First-principles data

Si-terminated hexagonal MoSi2(10-11) with one Mo atom 1.7 Å below the surface replaced by P, structural relaxation displaces phosphorus from the site; rev-vdW-DF2 (remark: metastable, as the impurity lies lower away from the site); height of P above the clean surface's top atoms -0.32 Å; displacement of P from the lattice site 1.67 Å; distance from P to the nearest Si 2.24 Å; distance from P to the nearest Mo 2.57 Å; Bader charge of P -1.09 e; largest displacement of a host atom 0.98 Å
P in place of one N atom in the top plane of the N-terminated ε-TaN(10-11) surface; rev-vdW-DF2; height of P above the clean surface's top atoms 0.75 Å; displacement of P from the lattice site 0.75 Å; distance from P to the nearest Ta 2.42 Å; Bader charge of P -1.05 e; largest displacement of a host atom 0.09 Å
phosphorus replacing one cobalt atom in the outermost layer of the (110) surface of CoSi2 terminated by cobalt and silicon; rev-vdW-DF2; height of P above the clean surface's top atoms 0.21 Å; displacement of P from the lattice site 0.21 Å; distance from P to the nearest Si 2.49 Å; Bader charge of P -0.96 e; largest displacement of a host atom 0.30 Å
P substituting for one W atom at a depth of 2.2 Å in W(110); rev-vdW-DF2; height of P above the clean surface's top atoms -2.15 Å; displacement of P from the lattice site 0.03 Å; distance from P to the nearest W 2.60 Å; Bader charge of P -0.74 e; largest displacement of a host atom 0.10 Å
P in place of one Si atom 1.9 Å below the Si-terminated TaSi2(10-12) surface; rev-vdW-DF2; height of P above the clean surface's top atoms -1.82 Å; displacement of P from the lattice site 0.10 Å; distance from P to the nearest Si 2.48 Å; distance from P to the nearest Ta 2.51 Å; Bader charge of P -1.03 e; largest displacement of a host atom 0.08 Å
P_Ir in IrAl(110) (Al/Ir-terminated, site depth 0.3 Å), structural relaxation displaces phosphorus from the site; rev-vdW-DF2; height of P above the clean surface's top atoms 1.28 Å; displacement of P from the lattice site 2.01 Å; distance from P to the nearest Ir 2.28 Å; distance from P to the nearest Al 2.54 Å; Bader charge of P -0.71 e; largest displacement of a host atom 0.16 Å
P in place of one Si atom in the top plane of the Si-terminated Mo3Si(110) surface; rev-vdW-DF2; height of P above the clean surface's top atoms -0.07 Å; displacement of P from the lattice site 0.07 Å; distance from P to the nearest Mo 2.45 Å; Bader charge of P -0.87 e; largest displacement of a host atom 0.06 Å
P in place of one Si atom 3.5 Å below the Ni-terminated δ-Ni2Si(100) surface, axes b < a < c; rev-vdW-DF2; height of P above the clean surface's top atoms -3.40 Å; displacement of P from the lattice site 0.14 Å; distance from P to the nearest Ni 2.18 Å; Bader charge of P -0.23 e; largest displacement of a host atom 0.17 Å
subsurface interstitial P under the Al-terminated γ-TiAl(110) surface, indices of the four-atom cell, 1.5 P atoms/nm², most stable site 2.15 to 5 Å deep; rev-vdW-DF2 (remark: metastable, as a structure with a displaced host atom lies over 1 eV lower); height of P above the clean surface's top atoms -5.39 Å; distance from P to the nearest Ti 2.26 Å; distance from P to the nearest Al 2.29 Å; Bader charge of P -2.23 e
P_Ni in NiAl(110) (Al/Ni-terminated, site depth 0.2 Å), structural relaxation displaces phosphorus from the site; rev-vdW-DF2; height of P above the clean surface's top atoms 0.78 Å; displacement of P from the lattice site 1.27 Å; distance from P to the nearest Ni 2.31 Å; distance from P to the nearest Al 2.39 Å; Bader charge of P -1.35 e; largest displacement of a host atom 0.14 Å
P_Zr in ZrSi2(021) (Si-terminated, site depth 4.6 Å), axes c < a < b, P relaxes off the site; rev-vdW-DF2 (remark: metastable, as a structure with a displaced host atom lies lower); height of P above the clean surface's top atoms -4.07 Å; displacement of P from the lattice site 0.84 Å; distance from P to the nearest Si 2.39 Å; Bader charge of P -0.91 e; largest displacement of a host atom 0.23 Å